DFT results

- MnAs (P2<sub>1</sub>3), spin polarization neglected: r2SCAN enthalpy of formation 0.17 eV per atom [expt.: MnAs (kaneite, P63/mmc): formation enthalpy = -57.3 kJ/mol (single crystal, 298.15 K)]
- V<sub>3</sub>O<sub>4</sub> (I4<sub>1</sub>md): r²SCAN+U ρ 4.77 g/cm^3, E<sub>hull</sub> (compound itself excluded from the hull) -10 meV atom⁻¹
- Ca4TiAs4 (P-43n): HSE06 computed energy gap 2.06 eV
- InOsO<sub>4</sub> (P-42<sub>1</sub>m): r2SCAN modulus of rigidity 82 GPa, modulus of elasticity 219 GPa
- SrCuMn<sub>2</sub>O<sub>5</sub> (P2<sub>1</sub>/c): r²SCAN+U computed energy gap 1.16 eV
- ScTi<sub>3</sub>O<sub>6</sub> (I2<sub>1</sub>3): r²SCAN+U computed E<sub>g</sub> (direct) 0.92 eV
- Ti<sub>5</sub>VCrBi (R3m): PBEsol enthalpy of formation 0.03 eV per atom
- Fe<sub>8</sub>O<sub>9</sub>(OH)<sub>6</sub> (C2/m): r²SCAN+U+rVV10 largest atom-resolved magnetic moment 3.92 μB, magnetization 0.00 T, energy gain of the FM state over the most stable alternative spin configuration -211.6 meV per magnetic atom
- PtGa<sub>2</sub> (Pnma): r2SCAN K<sub>0</sub> 136 GPa
- MnFe<sub>3</sub>Si<sub>4</sub> (R3): r2SCAN enthalpy of formation -0.28 eV per atom
- MgNiFeRuO<sub>6</sub> (R3): r²SCAN+U computed E<sub>g</sub> (direct) 1.62 eV
- Mg<sub>10</sub>Si<sub>3</sub>O<sub>14</sub>F<sub>4</sub> (Pnnm): G0W0 with the Bethe-Salpeter equation (from r²SCAN) computed G0W0+BSE optical gap 8.05 eV, lowest direct exciton energy (G0W0+BSE) 8.06 eV, computed exciton binding energy included in the optical gap 0.75 eV
- Cu<sub>2</sub>O(SO<sub>4</sub>) (P4<sub>3</sub>2<sub>1</sub>2): r²SCAN+U ρ 4.58 g/cm^3 [expt.: Cu2O(SO4) (dolerophanite, C2/m): density = 4.17 g/cm³ (measured specific gravity)]
- Cu<sub>3</sub>WO<sub>5</sub> (Pc): r²SCAN+U enthalpy of formation -1.30 eV per atom
- AlGeBi (Cc): r²SCAN+rVV10 mean atomic volume 28.7 Å^3/atom
- TiWS<sub>4</sub> (P-3m1): r²SCAN+rVV10 mean atomic volume 18.5 Å^3/atom
- CrAgIn<sub>8</sub> (P4/nmm): r2SCAN ρ 7.56 g/cm^3, crystal binding energy relative to isolated atoms 2.53 eV per atom, electronic DOS g(E<sub>F</sub>) 0.37 per eV per atom
- Ti3Ta3Mn6Ge5Si (P-62m): r2SCAN mean atomic volume 14.9 Å^3/atom
- Cu2SnO5 (P2/c): r²SCAN+rVV10 enthalpy of formation -0.83 eV per atom
- marokite (CaMn<sub>2</sub>O<sub>4</sub>): r²SCAN+U ρ 4.64 g/cm^3, E<sub>hull</sub> (compound itself excluded from the hull) -47 meV atom⁻¹ [expt.: density = 4.64 g/cm³ (marokite, measured specific gravity)]
- Ba<sub>2</sub>Y<sub>2</sub>S<sub>5</sub> (C2/m): r2SCAN enthalpy of formation -2.40 eV per atom
- Nb2MnB2 (P4/mbm): PBEsol+DMFT at 600 K with a fixed double counting magnetic-ion share of the DMFT DOS at the gap edge where that share is smaller (0 if gapless or if a wide band sets the gap) 0.00 %
- V<sub>7</sub>O<sub>9</sub> (R3c): r²SCAN+U enthalpy of formation -2.35 eV per atom
- YZr<sub>2</sub>Te<sub>3</sub> (Imm2): r²SCAN+rVV10 ρ 7.08 g/cm^3, E<sub>hull</sub> (compound itself excluded from the hull) 64 meV atom⁻¹, crystal binding energy relative to isolated atoms 5.17 eV per atom, electronic DOS g(E<sub>F</sub>) 0.38 per eV per atom
- Cu<sub>3</sub>MnRh<sub>4</sub>O<sub>9</sub> (P-6m2): r²SCAN+U (remark: the magnetic order is undecided) largest atom-resolved magnetic moment 3.00 μB, magnetization 0.00 T
- PtBe (P2<sub>1</sub>3), (111)-oriented surface: r2SCAN surface energy 1.91 J/m²
- YCuNiS<sub>4</sub> (P2<sub>1</sub>/m): r²SCAN+rVV10 (remark: the magnetic order is undecided) magnetic moment 0.00 μB per atom
- Y<sub>2</sub>Fe<sub>2</sub>O<sub>5</sub>F<sub>2</sub> (I4<sub>1</sub>/amd): HSE06 computed E<sub>g</sub> (direct) 2.39 eV
- Ni<sub>7</sub>Mn<sub>8</sub>O<sub>24</sub> (P-3): HSE06 magnetic moment 0.21 μB per atom
- MnN<sub>2</sub> (P-4m2): r2SCAN enthalpy of formation 0.56 eV per atom
- Sr6(O2)7 (P21/c): r2SCAN (remark: the magnetic order is undecided) magnetic moment 0.00 μB per atom
- CuCoCr<sub>2</sub>Te<sub>6</sub> (Imma): r²SCAN+rVV10 enthalpy of formation -0.28 eV per atom